DFT results

monoclinic O2Zr [#14], chlorine-gallium pair (Cl_O–Ga_Zr), charge 0, on the O site with 3 Zr at 2.05 to 2.16 Å, atom: Ga with 5 O at 1.89 to 2.10 Å and 1 Cl at 2.31 Å, part of the defect; HSE06 ΔSCF on r2SCAN geometries (remark: such values missed their lab check, which had only other elements); core-level Ga 2p binding-energy shift (relative to Ga on Zr's site at charge -1) 0.24 eV
C_O-H complex near the amorphous Al2O3/bixbyite In2O3(001) interface, 6.2 Å inside the bixbyite In2O3 layer, measured from interface 1; HISS (remark: one site in one model; a metastable level in HSE06; the same calculation in HSE06 missed its lab check); transition level above valence band of bixbyite In2O3 (+2/+1) 2.81 eV; transition level above valence band of bixbyite In2O3 (+1/0) 3.18 eV; transition level above valence band of bixbyite In2O3 (0/-1) 2.84 eV
Ta [#229], randomly distributed Zr_Ta substitutional defects, 3.0 defects per 100 lattice sites; LDA on PBEsol geometries; density of states at the Fermi level 1.3 states/(eV atom)
a 2-atom Co cluster on β-Si3N4(10-10) with 4.5 NH2 and 4.5 NH per nm², unreacted with the surface; rev-vdW-DF2 (remark: the same calculation in r2SCAN+rVV10 missed its lab check; may include a change of the surface itself; an atom lies within the surface); energy of the heaped or upright form less the flat-lying form -0.30 eV